HSE06 on r2SCAN geometries gives a Ga atom (bonded to 4 O; 2.81 Å from the defect) at interstitial H (charge +1; as a hydroxyl; nearest metals In at 2.4 Å, In at 2.7 Å, Zn at 2.8 Å, Ga at 2.8 Å and In at 2.9 Å) in amorphous InGaZnO4 (remark: such values missed their lab check; a learned potential made the glass) a quadrupole coupling C_Q of ⁷¹Ga of 10.3 MHz. r²SCAN gives a Ga atom (bonded to 5 O; 3.24 Å from the defect) at interstitial H (charge -1; as H on metal; nearest metals Ga at 1.6 Å, Ga at 2.6 Å, Ga at 3.1 Å, Ga at 3.2 Å and Ga at 3.3 Å) in non-crystalline In-Ga oxide of metal composition In:Ga = 1:5 (remark: such values missed their lab check; a learned potential made the glass; usually not the lowest form at this charge) a quadrupole coupling C_Q of ⁷¹Ga of 24.7 MHz and a field-gradient asymmetry η of 0.83. r2SCAN with semicore states predicts that a Ga atom (bonded to 4 O at 1.82 to 2.00 Å) in amorphous Ga2O3 (defect-free, quenched sample 4) (remark: such values missed their lab check; a learned potential made the glass) has a quadrupole coupling C_Q of ⁷¹Ga of 27.7 MHz. HSE06 on r2SCAN geometries predicts that a Ga atom (bonded to 5 O; 3.95 Å from the defect) at interstitial H (charge +1; as a hydroxyl; nearest metals Ga at 2.4 Å, In at 2.6 Å, Zn at 2.6 Å, Ga at 2.8 Å and In at 3.1 Å) in amorphous In-Ga-Zn-O (In:Ga:Zn = 3:2:1) (remark: such values missed their lab check; a learned potential made the glass) has a quadrupole coupling C_Q of ⁷¹Ga of -12.8 MHz. HSE06 on r2SCAN geometries predicts that a Ga atom (bonded to 4 O; 3.85 Å from the defect) at interstitial H (charge -1; as H on metal; nearest metals In at 1.7 Å, Ga at 2.5 Å, Ga at 2.6 Å, Ga at 3.3 Å and Ga at 3.3 Å) in amorphous In-Ga-Zn-O (In:Ga:Zn = 2:2:1) (remark: such values missed their lab check; a learned potential made the glass; the structure isn't a minimum in HSE06; usually not the lowest form at this charge) has a quadrupole coupling C_Q of ⁷¹Ga of 17.7 MHz. r²SCAN predicts that a Ga atom (bonded to 5 O; 3.96 Å from the defect) at an O vacancy (charge 0; the missing O was bonded to 1 In and 3 Ga; nearest metals In at 1.8 Å, Ga at 1.9 Å, Ga at 2.3 Å, Ga at 2.3 Å and Ga at 3.2 Å) in non-crystalline In-Ga oxide of metal composition In:Ga = 1:2 (remark: such values missed their lab check; a learned potential made the glass) has a quadrupole coupling C_Q of ⁷¹Ga of -17.0 MHz and a field-gradient asymmetry η of 0.69. r2SCAN with semicore states gives a Ga atom (bonded to 4 O at 1.81 to 1.93 Å) in non-crystalline Ga-Zn oxide of metal composition Ga:Zn = 2:1 (undefected host, quenched structure no. 2) (remark: such values missed their lab check; a learned potential made the glass) a quadrupole coupling C_Q of ⁷¹Ga of 24.2 MHz. LAK on r2SCAN geometries gives a Ga atom (bonded to 5 O; 3.49 Å from the defect) at an O vacancy holding one H (charge -1; as H on metal; the missing O was bonded to 2 In and 1 Zn; nearest metals In at 1.6 Å, In at 2.1 Å, In at 2.2 Å, Zn at 2.6 Å and Zn at 3.1 Å) in amorphous In-Ga-Zn-O (In:Ga:Zn = 3:1:1) (remark: such values missed their lab check; a learned potential made the glass; it may ionize in a larger cell; metals trap two of the electrons, and in HSE06 such forms are almost never as stable as charge +1; the sign means little, as η is near 1) a quadrupole coupling C_Q of ⁷¹Ga of 22.8 MHz. r²SCAN gives a Ga atom (with a share of the trapped electrons; neighbours O at 1.86, 1.87 and 1.88 Å; nearest metal Ga at 2.51 Å; 1.59 Å from the defect) at an O vacancy (charge 0; the missing O was bonded to 2 Ga and 2 Zn; nearest metals Ga at 1.4 Å, Ga at 1.6 Å, Zn at 2.3 Å, Zn at 2.8 Å and Zn at 2.9 Å) in non-crystalline Ga-Zn oxide of metal composition Ga:Zn = 1:1 (remark: such values missed their lab check; a learned potential made the glass) a quadrupole coupling C_Q of ⁷¹Ga of 16.2 MHz and a field-gradient asymmetry η of 0.75. LAK on r2SCAN geometries gives a Ga atom (bonded to 4 O; 2.99 Å from the defect) at interstitial H (charge -1; as H on metal; nearest metals Zn at 1.7 Å, Zn at 1.7 Å, In at 2.8 Å, Ga at 3.0 Å and Zn at 3.4 Å) in amorphous In-Ga-Zn-O (In:Ga:Zn = 1:1:4) (remark: such values missed their lab check; a learned potential made the glass; usually not the lowest form at this charge; the sign means little, as η is near 1) a quadrupole coupling C_Q of ⁷¹Ga of -6.1 MHz. r2SCAN with semicore states gives a Ga atom (bonded to 4 O at 1.82 to 1.94 Å) in amorphous In-Ga-Zn-O (In:Ga:Zn = 2:1:1) (undefected host, quenched structure no. 5) (remark: such values missed their lab check; a learned potential made the glass) a quadrupole coupling C_Q of ⁷¹Ga of -23.1 MHz. r²SCAN predicts that a Ga atom (bonded to 4 O at 1.81 to 1.94 Å) in amorphous In-Ga-Zn-O (In:Ga:Zn = 1:4:1) (undefected host, quenched structure no. 2) (remark: such values missed their lab check; a learned potential made the glass) has a quadrupole coupling C_Q of ⁷¹Ga of -27.5 MHz and a field-gradient asymmetry η of 0.52. r²SCAN gives a Ga atom (bonded to 4 O at 1.83 to 1.91 Å) in amorphous In-Ga-Zn oxide (In:Ga:Zn = 1:3:6) (defect-free, quenched sample 1) (remark: such values missed their lab check; a learned potential made the glass) a quadrupole coupling C_Q of ⁷¹Ga of 21.2 MHz and a field-gradient asymmetry η of 0.57. LAK on r2SCAN geometries gives a Ga atom (bonded to 4 O; 2.46 Å from the defect) at interstitial H (charge -1; as a hydroxyl; nearest metals Zn at 2.3 Å, Zn at 2.4 Å, Ga at 2.5 Å, Zn at 2.5 Å and Zn at 2.6 Å) in non-crystalline Ga-Zn oxide of metal composition Ga:Zn = 1:5 (remark: such values missed their lab check; a learned potential made the glass; it may ionize in a larger cell; metals trap two of the electrons, and in HSE06 such forms are almost never as stable as charge +1; includes a lasting rearrangement of the glass) a quadrupole coupling C_Q of ⁷¹Ga of 20.2 MHz. LAK on r2SCAN geometries gives a Ga atom (bonded to 4 O; 3.02 Å from the defect) at interstitial H (charge -1; as H on metal; nearest metals In at 1.9 Å, In at 2.0 Å, Ga at 3.0 Å, In at 3.1 Å and In at 3.4 Å) in amorphous In-Ga oxide (In:Ga = 3:1) (remark: such values missed their lab check; a learned potential made the glass; usually not the lowest form at this charge; includes a lasting rearrangement of the glass) a quadrupole coupling C_Q of ⁷¹Ga of -14.7 MHz. r²SCAN gives a Ga atom (bonded to 4 O; 2.64 Å from the defect) at interstitial H (charge -1; as a hydroxyl; nearest metals Ga at 2.5 Å, Zn at 2.5 Å, Ga at 2.6 Å, In at 3.0 Å and Zn at 3.4 Å) in amorphous In-Ga-Zn oxide (In:Ga:Zn = 1:3:2) (remark: such values missed their lab check; a learned potential made the glass; metals trap two of the electrons, and in HSE06 such forms are almost never as stable as charge +1; the sign means little, as η is near 1) a quadrupole coupling C_Q of ⁷¹Ga of -10.0 MHz and a field-gradient asymmetry η of 0.90.